rhombohedral Sb₄Se₃ (R-3m, No. 166), -1% uniaxial deformation along [1-100]; optPBE-vdW; lowest optical phonon at the zone centre (negative if imaginary) 25.78 cm⁻¹